lead mercury telluride (Pb2HgTe3) (No. 164) / PET-OMat-S (machine-learned potential) / E_form -0.3 eV per atom
zinc telluride (ZnTe) (No. 216) / PBE0@PBE / computed lowest direct bandgap 2.875 eV [experimental value: band gap 2.26 eV (298 K)]